Simulation summary

## FeMoSrP₂ (I-4m2), ferromagnetic alignment
DFT (r2SCAN) results
remark: doubtful
cell volume per atom: 19 Å^3/atom

## VZrHf₂N₄ (Pmmm), pressure: 3 GPa
PBEsol+DMFT results
largest long-lived d-shell local moment in the paramagnetic state: 2.142 μB
largest instantaneous d-shell magnetic moment: 2.528 μB

## As₂Se₃, 2D form
rev-vdW-DF2 results
valence band maximum below the vacuum level: 5.2 eV

## Sc₄CSeS₂ (Cmmm)
DFT (PBEsol) results
cell volume per atom: 16 Å^3/atom

## SnGeSi4C4 (Cm), -2.4% biaxial strain in the (010) plane
DFT (PBEsol) results
average DOS within approximately ±0.2 eV of the Fermi level: 0.078 states/eV per atom
strain energy per atom: 19.29 meV per atom
direction-averaged in-plane stress σ_ip (positive for tension): -9.812 GPa

## Al₃Cu₈CoTi₄ (P4/mmm)
DFT-LDA results
net magnetic moment μ: 0.1 μ_B/atom

## HgZnSSe (P3m1), -4.5% equibiaxial strain in (10-10)
hybrid DFT (HSE06) results
electron effective mass m*: 0.11 m_0

## Al₂PdIr₂MnTi₂ (P-4m2), +0.8% equibiaxial strain in (001)
MACE-MPA-0 (machine-learned potential) results
strain energy per atom: 0.493 meV per atom
direction-averaged in-plane stress σ_ip (positive for tension): 0.675 GPa

## Ga₂Tl₂S₃Te (Pm)
PET-OMat-S (machine-learned potential) results
remark: doubtful: it relaxed to a cell whose proportions differ from the given one's by over 8%
G_VRH: 11.27 GPa
modulus of elasticity (Hill average): 28.36 GPa
Poisson's ratio (Voigt–Reuss–Hill average): 0.258
longitudinal wave speed c_L in a polycrystal: 2.450 km s⁻¹
polycrystalline shear wave velocity: 1.398 km s⁻¹
θ_D from the mean sound velocity: 152.7 K

## Ni₃Pt₃GeSi₂ (I-4m2)
DFT (r2SCAN) results
average DOS within approximately ±0.2 eV of the Fermi level: 0.316 states/eV per atom

## Zn₄YBa₃ (P4/mmm)
DFT (r2SCAN) results
cell volume per atom: 30 Å^3/atom

## CuKH₃ (I4/mmm)
MS1 results
electron effective mass m*: 0.27 m_0

## Pd₄ZrHf₃Ge₄ (Pm), (001) biaxial strain, ε_∥ = +1%, ε_⊥ = 0
PET-OMat-S (machine-learned potential) results
strain energy per atom: 3.508 meV per atom
direction-averaged in-plane stress σ_ip (positive for tension): 3.193 GPa

## CdAg₂SiS₃Te (Cm), +1.6% equibiaxial strain in (001)
DFT (r2SCAN) results
electron effective mass m*: 0.18 m_0

## Nb₂PdS₆ (C2/m), pressure: 0.5 GPa
r²SCAN+D3(BJ) results
average DOS within approximately ±0.2 eV of the Fermi level: 0.141 states/eV per atom

## PbMg₆O₈ (Fm-3m)
MACE-MPA-0 (machine-learned potential) results
cell volume per atom: 11 Å^3/atom

## BaIrPbO6 (P312)
revTPSS results
net magnetic moment μ: 0.3 μ_B/atom

## AgCo (P2₁/m)
DFT (PBEsol) results
remark: without LO-TO splitting
highest phonon wavenumber at q = 0 (without LO–TO splitting): 249 cm-1

## CBrF3 (Cmc21)
HSE06+D3 results
D_calc: 2.640 g cm⁻³
mean nearest-neighbour distance: 1.449 Å
cell parameter a: 7.598 Å
b-axis lattice constant: 10.21 Å
length of lattice vector c: 4.832 Å
average first-shell bond length around the Br site: 1.917 Å

## Nb₄NaK₃O₁₂ (Im-3m), -1.2% equibiaxial strain in (111)
DFT (r2SCAN) results
cell parameter a: 7.932 Å
D_calc: 4.686 g cm⁻³
mean nearest-neighbour distance: 2.142 Å
shortest bond length from Nb to its first coordination sphere: 1.983 Å
maximum distance from Nb to its first-shell neighbors: 1.983 Å
relative change in the (111) interplanar spacing: 1.004 %

## Zn₃HgS₃Te (R3m), (0001) biaxial strain, ε_∥ = +1.6%, ε_⊥ = 0
DFT (PBEsol) results
strain energy per atom: 4.416 meV per atom
direction-averaged in-plane stress σ_ip (positive for tension): 2.054 GPa

## Ni₃Ge₄ (R-3m)
SevenNet-l3i5 (machine-learned potential) results
elastic tensor component C44: 43.35 GPa
Poisson's ratio (Voigt–Reuss–Hill average): 0.402
longitudinal wave speed c_L in a polycrystal: 4.664 km s⁻¹
polycrystalline shear wave velocity: 1.885 km s⁻¹
θ_D from the mean sound velocity: 260.0 K

## PdS₂O₅ (C2/c), +2.4% equibiaxial strain in (010)
evGW0@r²SCAN results
calculated bandgap energy: 3.4 eV

## Cu2CdGeS2Se2 (C2)
DFT (r2SCAN) results
electron effective mass m*: 0.08 m_0